Crystal, Symmetry, System, Theory, Result
LaY, P3m1, [1-100]–[11-20] shear strain: +0.75%, DFT (PBE), density of states within about 0.2 eV of the Fermi level 1.569 states/eV per atom; energy relative to the unstrained cell 0.106 meV/atom; shear stress 0.137 GPa
CaSrTi2O6, Amm2, -, DFT (PBE), density 4.333 g/cm³; mean distance to the nearest neighbour 2.000 Å; lattice constant a 3.877 Å; lattice constant b 7.687 Å; lattice constant c 8.215 Å; mean distance from the Sr site to its 4 nearest neighbours 2.608 Å
InSn3, Fm-3m, -, r2SCAN meta-GGA, volume 27 Å³ per atom
PbSnS2, Pmm2, -, r2SCAN meta-GGA, lowest optical phonon at the zone centre (negative if imaginary) -115.3 cm⁻¹
HfZrCN, R3m, biaxially strained by -2.4% in the (10-10) plane, DFT (PBE), density of states within about 0.2 eV of the Fermi level 0.235 states/eV per atom; mean Fermi velocity 8.706 10⁵ m/s
GaAlAsSb, R3m, -, DFT (PBEsol), lattice constant a 4.188 Å; lattice constant c 20.54 Å; density 4.685 g/cm³; mean distance to the nearest neighbour 2.517 Å
Lu4PN3, Pm-3m, -, PET-MAD-S 1.6 (machine-learned potential), longitudinal speed of sound in a polycrystal 5.435 km/s; transverse speed of sound in a polycrystal 3.479 km/s; elastic Debye temperature 458.7 K
KLiH2S2, P-4m2, at 4 GPa, PBE0, computed band gap 4.9 eV